DFT results

We ran DD-PBE0 on Br_{Se} (site 3 of 5) in Hf2Sn2S3Se5 in P3m1 (1 in 15) and found that its theoretical gap between filled and empty levels is 0.000 eV.
When Cu6As2PS7 in Pm (far pair) is calculated with r2SCAN, the shortest distance between the two P atoms is 6.157 Å.
We ran r2SCAN on Ag2In intermetallic in Pnma and found that its formation energy is -0.04 eV/atom.
When the (010) surface plane of gallium niobium oxide (GaNbO4) in P2/c (11.1 Å film) is calculated with PBEsol, the electron affinity is 4.71 eV.
We ran PET-OMat-S (machine-learned potential) on barium vanadium sulfide (Ba2VS4) in P2_1/m and found that its shear modulus (Hill average) is 12.08 GPa, its Young's modulus (Hill average) is 31.55 GPa, its Poisson's ratio (Hill average) is 0.306, its longitudinal speed of sound in a polycrystal is 3.380 km/s, its transverse speed of sound in a polycrystal is 1.788 km/s and its elastic Debye temperature is 194.8 K.
When strontium iridium oxide (SrIrO3) in P6_3mc is calculated with vdW-DF-cx, the density of states within about 0.4 eV of the Fermi level is 0.441 states/eV per atom.
We ran HSE06 on the (001) surface of BaY3Ru in Pmma (13.3 Å film) (remark: doubtful: it includes the strain energy of another functional's geometry) and found that its surface energy is 0.55 J/m2.
We ran r2SCAN on Y2Cu3AlGa intermetallic in Cm and found that its bulk modulus is 88 GPa.
We ran r2SCAN on Re_{Pt} (4-fold site) in platinum silicide (Pt2Si) in P31m (1 in 18) and found that its density of states within about 0.4 eV of the Fermi level is 0.294 states/eV per atom.
We ran PET-OMat-S (machine-learned potential) on NbSi2C3 in Imm2 and found that its bulk modulus is 190 GPa.
We ran HSE06 on AgPtAu2Al4 intermetallic in P2_1 and found that its formation energy is -0.51 eV/atom.
When the (10-10) surface plane of Ti2Ni3Cu3 intermetallic in R32 (5.9 Å film) is calculated with LDA (remark: doubtful: it includes the strain energy of another functional's geometry), the surface energy is 2.71 J/m2.
When Ni4CuAl3 intermetallic in P4/mmm is calculated with PET-OMat-S (machine-learned potential), the lowest optical phonon at the zone centre (negative if imaginary) is 111.7 cm⁻¹.
We ran PBEsol on FeMnPtPd2Ni3 in Pm and found that its density of states within about 0.4 eV of the Fermi level is 1.056 states/eV per atom, its spin polarisation near the Fermi level is -36.30 %, its shear modulus (Hill average) is 89.36 GPa, its Young's modulus (Hill average) is 234.0 GPa, its highest zone-centre vibration of the computed cell is 284.7 cm⁻¹ and its largest spin moment on one atom is 3.430 μB.
We ran PBEsol on NbMo7 intermetallic in R-3m and found that its density of states within about 0.4 eV of the Fermi level is 0.552 states/eV per atom.
We ran r2SCAN on Ag_{Zn} (next to 2 Se and 2 Te) in HgZnSeTe in P1 (1 in 8) and found that its lattice constant a is 4.331 Å, its lattice constant b is 7.516 Å, its lattice constant c is 7.540 Å, its mean distance from the doped site to its 4 nearest neighbours is 2.671 Å and its change in volume per atom is 0.598 %.